DFT results

According to MACE-MPA-0+D3(BJ) (machine-learned potential), Liᵢ× in tetragonal ZrO₂ (oxygen-rich, 24 atoms/cell) has an E_f of 0.77 eV. At the PBEsol level, a neutral N vacancy (next to 1 Si) in Sn3Si3N8 [P-6] (28-atom cell, from the pure elements) (remark: doubtful: the cell's symmetry or starting geometry may have kept it from a lower structure) shows an E_f of 1.49 eV. At the PBE level, LiSrB₃S₆ [Cc] shows an electron effective mass m* of 1.94 m₀. According to revPBE+D3(BJ), Ga₂AlAs₃ [Pm] (remark: doubtful: it includes the strain energy of another functional's geometry) has a heat of formation of -0.33 eV/atom. According to GFN1-xTB (tight binding), ordered InP₀.₅As₀.₅ [P4̄m2] has a volume of 27.3 Å^3/atom. At the PBEsol+D3(BJ) level, Cu₂GeSe₃(010) [Cc] (6.0 Å thick film) shows a vacuum work function of 5.32 eV. According to AM05, NiAs-type CrSb [P6₃/mmc] (remark: doubtful) has an average Fermi velocity of 4.467 10⁵ m/s. At the r²SCAN0 level, zinc-blende AlP [F4̄3m] shows a computed direct band gap of 5.278 eV. Experimentally, it has a smallest direct gap of 3.62 eV (zincblende, 300 K, excitonic gap, photoluminescence). At the BLYP level, Rb substituting for K in α-KHF₂ [I4/mcm] (substitution level 1/8) (remark: doubtful: it includes the strain energy of another functional's geometry) shows a substitution energy of 0.12 eV. At the PBE+D4 level, an isolated sheet of GaS [R3̄m] (1 ML) shows a conduction band minimum below the vacuum level of 3.82 eV. At the PBEsol level, IrNi₂Cu(110) [Pmmm] (6.3 Å thick film) shows a γ_surf of 2.22 J/m^2. At the HSE06 level, GeSi7C8 [P3m1] shows a computed max. energy gap near E_F of 2.877 eV and a computed gap between the highest occupied and lowest unoccupied levels of 2.877 eV.